Simulation summary

Formula, System, Theory, Remark, Initial-state part of the Zr 3d CLS referenced to the defect-free o-Hf₀.₅Zr₀.₅O₂ mean line [eV]
orthorhombic Hf₀.₅Zr₀.₅O₂(100) slab supported on non-crystalline SiO₂, Zr atom (bonded to 6 O at 2.07 to 2.28 Å; 2.2 Å from the defect's centre; 4.0 Å into the orthorhombic Hf0.5Zr0.5O2 from the interface) at an O vacancy (charge +1; spin moment 1 μB; 4.5 Å into the orthorhombic Hf0.5Zr0.5O2 from the interface) in a stack, PBEsol ΔSCF on HSE06 geometries, atoms' shifts narrowly missed their lab check; one small model of the interface; the alloy is an ordered stand-in, 0.10